Simulation summary

Calculations on orthorhombic Y<sub>2</sub>Pt<sub>4</sub>Ga<sub>3</sub> [Cmce] with r2SCAN yield a reflectance (450 nm) of 44 %, a reflectance (550 nm) of 51 %, a reflectance (633 nm) of 53 % and a reflectance (650 nm) of 54 %.